a vacuum-separated ZrO2 (110) slab containing 8 cation planes and constructed from the non-centrosymmetric orthorhombic structure (space group Pca2_1) (polar axis along c, 3 HCl adsorbed on each surface per 37 Å² cell) was studied in one-shot HSE06 on r2SCAN+rVV10 orbitals and geometries (remark: not checked against measurements; sensitive to the arrangement of H; the k-mesh can miss a band edge), where its mean ionization potential (IP) of the top and bottom surfaces equals 8.86 eV, its electron affinity averaged over both surfaces equals 3.77 eV and its computed band gap (counting any surface states) equals 5.09 eV.

Within one-shot HSE06 on r2SCAN+rVV10 orbitals and geometries, a free-standing (111) film of 5 cation layers cut from polar orthorhombic (Pca21) HfO2 (polar axis c, with 1 × (Cl⁻ added on the positive face and H⁺ added on the negative face) per 45 Å² cell) (remark: this method missed its lab check; sensitive to the arrangement of H; the k-mesh can miss a band edge) is found to have an ionization energy from the bulk VBM at the positive polar surface of 8.69 eV and an ionisation potential from the bulk valence band maximum at the negatively polarised face of 7.28 eV.

a free-standing (100) film of 8 cation layers cut from tetragonal (P42/nmc) Hf0.5Zr0.5O2 (indexed on a 3.6 × 3.6 × 5.2 Å cell, Hf and Zr in alternate planes, with 1 × (O replaced by 2 F) on each face per 37 Å² cell) was studied in one-shot HSE06 on r2SCAN+rVV10 orbitals and geometries (remark: this method missed its lab check; it may have no barrier to the lower form; only metastable; the k-mesh can miss a band edge), where its E_vac − E_VBM(bulk) averaged over both surfaces equals 9.08 eV.